Calculated properties

rhombohedral AlCrO3 in #161, temperature: 600, mass of: Al, mass: 52.0
functional: Boltzmann equation in r2SCAN+U, with Al's mass set to 52
remark: without scattering by spins
mean lattice thermal conductivity at 600 K by the Boltzmann equation in r2SCAN+U, with one element's mass changed: 12.74 W/(m K)
lattice thermal conductivity in its best direction at 600 K by the Boltzmann equation in r2SCAN+U, with one element's mass changed: 13.53 W/(m K)
lattice thermal conductivity in its worst direction at 600 K by the Boltzmann equation in r2SCAN+U, with one element's mass changed: 12.35 W/(m K)
ratio of the best direction's lattice thermal conductivity to the worst's at 600 K by the Boltzmann equation in r2SCAN+U, with one element's mass changed: 1.10
mean lattice thermal conductivity with one isotope of each element at 600 K by the Boltzmann equation in r2SCAN+U, with one element's mass changed: 12.76 W/(m K)
lattice thermal conductivity along a at 600 K by the Boltzmann equation in r2SCAN+U, with one element's mass changed: 12.35 W/(m K)